Calculated properties

Within r2SCAN+U, monoclinic ZnCoF5 (C2/c) is found to have a max. atomic-sphere spin moment m_s of 3.10 μB and an energy of the lowest competing magnetic order relative to the lowest altermagnetic order of -1.6 meV per magnetic atom.